Computed values

Crystal; Case; Theory; d_B–N (newly formed bond, final state) [Å]
β-Si₃N₄(0001) with respective NH₂ and NH surface densities of 6.0 and 6.0 nm⁻²; "reaction Ga-N-H* + BCl3 → Ga-N-BCl2* + HCl (next cycle's ligand exchange; following N-H* + GaMe3 → N-GaMe2* + CH4 and then N-GaMe2* + NH3 → N-GaMe(NH2)* + CH4 and then N-GaMe(NH2)* + NH3 → N-Ga(NH2)2* + CH4; the grafted Ga is bonded to one N and one NH2 of the surface), cell area 1.50 nm²"; r2SCAN+rVV10; 1.36